AM05 predicts that Pb1 Se1 Te1 Zn1 (R3m, #160) has a formation energy from the elements of -0.31 eV/atom.

PBE+D3(BJ) predicts that tungsten sulfide selenide (WSeS) (P$\bar{3}$m1, #164) (-1.2% strain applied along the [1$\bar{1}$00] axis) has a volume of 18.4 Å³ per atom.